Simulation summary

gas-phase dissociation CrO2H(NMe2) → CrO2(NMe2) + H
functional: ωB97M-V//ωB97X-D3(BJ)
remark: not checked against measurements; unsure, as CCSD(T) disagrees; the double hybrid and the other functionals disagree
D_0: 2.24 eV

YCl3(py) → YCl2(py) + Cl in the gas phase, py: pyridine
functional: ωB97M-V//ωB97X-D3(BJ)
remark: not checked against measurements
D_0: 5.23 eV

gas-phase dissociation GaCpMe2 → GaMe2 + Cp
functional: CCSD(T)//ωB97X-D3(BJ)
remark: not checked against measurements
D_0: 3.04 eV

the gas-phase dissociation Ni(MeCp)H → Ni(MeCp) + H
functional: CCSD(T)//ωB97X-D3(BJ)
remark: not checked against measurements
D_0: 2.83 eV

gas-phase dissociation Co(MeCp)(C4H6) → Co(MeCp) + 1,3-C4H6, ligand: butadiene
functional: PBE0-D3(BJ)//ωB97X-D3(BJ)
remark: not checked against measurements
D_0: 2.45 eV

gas-phase dissociation SeMe(tBu) → Se(tBu) + CH3
functional: PBE0-D3(BJ)//ωB97X-D3(BJ)
remark: not checked against measurements
D_0: 2.63 eV

gas-phase dissociation Rh(NMe2)2 → Rh(NMe2) + NMe2
functional: CCSD(T)//ωB97X-D3(BJ)
remark: not checked against measurements
D_0: 2.98 eV

gas-phase dissociation Ga(MeCp)Me → Ga(MeCp) + CH3
functional: CCSD(T)//ωB97X-D3(BJ)
remark: not checked against measurements
D_0: 0.28 eV

gas-phase dissociation Ge(NH2)(dmamp) → Ge(dmamp) + NH2, dmamp: 1-dimethylamino-2-methyl-2-propoxo
functional: r²SCAN-D4//ωB97X-D3(BJ)
remark: not checked against measurements
D_0: 3.32 eV

gas-phase dissociation Se(NH2)(NEt2) → Se(NEt2) + NH2
functional: r²SCAN-D4//ωB97X-D3(BJ)
remark: not checked against measurements
D_0: 1.97 eV

the gas-phase dissociation Y(NH2)(OEt)2 → Y(OEt)2 + NH2
functional: B2GP-PLYP-D3(BJ)//ωB97X-D3(BJ)
remark: not checked against measurements
D_0: 3.97 eV

gas-phase dissociation TaF4(SMe) → TaF4 + SMe
functional: CCSD(T)//ωB97X-D3(BJ)
remark: not checked against measurements
D_0: 3.29 eV

loss of CF3 from Co(CF3)(CO)4 to give Co(CO)4 in the gas phase
functional: PBE0-D3(BJ)//ωB97X-D3(BJ)
remark: not checked against measurements; the double hybrid and the other functionals disagree
D_0: 1.90 eV

gas-phase dissociation Pt(MeCp)HMe2 → PtHMe2 + MeCp
functional: r²SCAN-D4//ωB97X-D3(BJ)
remark: not checked against measurements
D_0: 3.14 eV

the gas-phase dissociation MnCp(CO)2(OH2) → MnCp(CO)(OH2) + CO
functional: PBE0-D3(BJ)//ωB97X-D3(BJ)
remark: not checked against measurements; a ground state's spin is unsure
D_0: 1.26 eV

the gas-phase dissociation GaMe3(py) → GaMe2(py) + CH3, py: pyridine
functional: B2GP-PLYP-D3(BJ)//ωB97X-D3(BJ)
remark: not checked against measurements
D_0: 3.13 eV